Simulation summary

crystal & symmetry & case & method & reduction limit against Na [V] & capacity for Na of the first step of reduction [mAh/g] & oxidation limit against Na [V] & capacity for Na of the first step of oxidation [mAh/g] \\
\hline
sodium cadmium oxide (Na2CdO2) & P2_1/c, #14 & metal: Na & r2SCAN & 0.80 & 141 & 1.78 & 70 \\